Calculated properties

Crystal & Symmetry & Functional & Shear modulus G [GPa] & Young's modulus (Y) [GPa] & Poisson's ratio & Calculated density [g/cm3] & Bulk modulus under hydrostatic loading [GPa] & Universal anisotropy index A^U & expt. \\
\hline
MnInTiSe3 & P21/m & DFT (r2SCAN) & 17.8 & 44.6 & 0.25 & 5.37 & 27.2 & 1.7 & - \\
β-cupric pyrophosphate & - & DFT (r2SCAN) & 49.5 & 128 & 0.29 & 4.12 & 82.6 & 3.9 & Cu2P2O7 (C2/c): density 4.15 g/cm³ \\